DFT results

| compound | space group | case | method | remark | substitution energy E<sub>sub</sub> [eV] |
|---|---|---|---|---|---|
| triclinic InGa<sub>2</sub>As<sub>3</sub> | P1, no. 1 | lead-on-indium substitution (Pb<sub>In</sub>), 1-in-6 replacement | HSE06 | doubtful: it includes the strain energy of another functional's geometry | 1.76 |
| rhombohedral BiFeO<sub>3</sub> | R3c, no. 161 | platinum-on-iron substitution (Pt<sub>Fe</sub>), 1-in-8 replacement | PBEsol | - | 2.85 |
| Sr2PtZn3Ga4 | C222 | Au substituting for Zn (5-fold site), 1 in 9 | PET-OMAD-S (machine-learned potential) | - | -0.70 |
| tetragonal TaRhAl<sub>2</sub> | P4/mmm, no. 123 | titanium-on-tantalum substitution (Ti<sub>Ta</sub>), 1-in-8 replacement | HSE06 | - | -0.40 |
| YRh2GaSi | P4/nmm | Hf substituting for Y, 1 in 8 | HSE06 | doubtful | 0.72 |
| β-MgMoO<sub>4</sub> | C2/m, no. 12 | titanium-on-magnesium substitution (Ti<sub>Mg</sub>) (site 2 of 2), 1-in-4 replacement | HSE06 | doubtful: it includes the strain energy of another functional's geometry | 0.37 |
| TiNi2 | P63/mmc | Al substituting for Ni (site 1 of 2), 1 in 24 | HSE06 | - | -1.42 |
| α-cristobalite GeO<sub>2</sub> | - | indium-on-germanium substitution (In<sub>Ge</sub>), 1-in-8 replacement | HSE06 | doubtful: it includes the strain energy of another functional's geometry | 3.98 |
| LaCuO3 | R-3c | Hf substituting for La, 1 in 8 | r2SCAN+SOC | doubtful: it includes the strain energy of another functional's geometry | 0.33 |
| tetragonal MgAl<sub>2</sub>O<sub>4</sub> | I4<sub>1</sub>/amd, no. 141 | platinum-on-aluminum substitution (Pt<sub>Al</sub>), 1-in-8 replacement | r2SCAN | - | 8.45 |
| AcAuAsH | P3m1 | Mg substituting for Au, 1 in 8 | r2SCAN | - | -0.17 |
| AgBiF5 | C2/c | Au substituting for Ag, 1 in 4 | WC | doubtful: it includes the strain energy of another functional's geometry | 0.98 |
| YVO4 | I41/amd | Sn substituting for V, 1 in 6 | r2SCAN | doubtful | 7.30 |
| cubic perovskite BaMoO3 | Pm-3m | As substituting for O, 1 in 24 | HSE06 | doubtful: the cell isn't fully relaxed | 6.81 |
| Nb3AsSe3 | P63/m | Pb substituting for As, 1 in 4 | SG4 | doubtful: it includes the strain energy of another functional's geometry | 2.99 |
| Ti2MoPd | P4/mmm | V substituting for Mo, 1 in 8 | MS-PBEl | - | 0.36 |
| tetragonal CoCr<sub>2</sub>O<sub>4</sub> | I4<sub>1</sub>/amd, no. 141 | gallium-on-cobalt substitution (Ga<sub>Co</sub>), 1-in-4 replacement | PBEsol | - | -1.15 |
| tetragonal Y<sub>2</sub>Pt<sub>2</sub>Sn | P4/mbm, no. 127 | silver-on-platinum substitution (Ag<sub>Pt</sub>), 1-in-12 replacement | HSE06 | - | 1.77 |
| Sr2MgTeO6 | C2/m | S substituting for O (5-fold site), 1 in 24 | r2SCAN | - | 4.11 |
| monoclinic Zn<sub>2</sub>Si<sub>2</sub>PAs<sub>3</sub> | C2, no. 5 | sulfur-on-phosphorus substitution (S<sub>P</sub>), 1-in-4 replacement | PBEsol+D3 | doubtful: it includes the strain energy of another functional's geometry | 0.41 |
| orthorhombic PbO<sub>2</sub> | Pnma, no. 62 | zirconium-on-lead substitution (Zr<sub>Pb</sub>), 1-in-8 replacement | PBEsol | - | -7.55 |
| gray tin (Sn) | - | substitutional palladium impurity (Pd<sub>Sn</sub>), 1-in-32 replacement | MACE-MPA-0 (machine-learned potential) | - | -0.14 |
| Zr3Zn3N | Fd-3m | Ta substituting for Zr, 1 in 12 | WC | doubtful: it includes the strain energy of another functional's geometry | 0.82 |
| monoclinic SrB<sub>2</sub>S<sub>4</sub> | P2/m, no. 10 | oxygen-on-sulfur substitution (O<sub>S</sub>) (site 2 of 2), 1-in-16 replacement | PBEsol | - | -2.45 |
| InSiTe3 | P-31m | Cd substituting for Si, 1 in 6 | HSE06 | doubtful: it includes the strain energy of another functional's geometry | 1.80 |
| trigonal BaCaZn<sub>2</sub>Ga<sub>2</sub> | P-3m1, no. 164 | thallium-on-gallium substitution (Tl<sub>Ga</sub>), 1-in-8 replacement | BEEF-vdW | doubtful: it includes the strain energy of another functional's geometry | 0.47 |
| orthorhombic ordered Ga<sub>0.75</sub>Al<sub>0.25</sub>Sb | Amm2, no. 38 | arsenic-on-antimony substitution (As<sub>Sb</sub>) (next to 4 Ga), 1-in-16 replacement | r2SCAN | - | -0.24 |
| Nb4O5 | P42/nmc | Mg substituting for Nb, 1 in 16 | PET-OMat-S (machine-learned potential) | - | -0.28 |
| trigonal Mg<sub>3</sub>Cd<sub>3</sub>Se<sub>4</sub>Te<sub>2</sub> | P3m1, no. 156 | bismuth-on-tellurium substitution (Bi<sub>Te</sub>) (next to 4 Cd), 1-in-8 replacement | PBEsol | - | 1.67 |
| trigonal SrCu<sub>2</sub>SnSb<sub>2</sub> | P-3m1, no. 164 | tellurium-on-antimony substitution (Te<sub>Sb</sub>), 1-in-8 replacement | r2SCAN | - | -0.34 |
| cubic Pt<sub>6</sub>CuSb | Fm-3m, no. 225 | bismuth-on-antimony substitution (Bi<sub>Sb</sub>), 1-in-4 replacement | PBEsol | - | 0.97 |
| L12 TiPt3 | Pm-3m | W substituting for Ti, 1 in 8 | AM05 | doubtful: it includes the strain energy of another functional's geometry | 3.40 |